Calculated properties

At the DFT (r2SCAN) level, the point defect P_Be in wurtzite beryllia (q = +3) shows a P displacement from the ideal lattice site of 0.01 Å.